First-principles data

Calculations on Gd₂MnSbO₇ (Imma) with r²SCAN+U yield a volume per atom of 12 Å3/atom.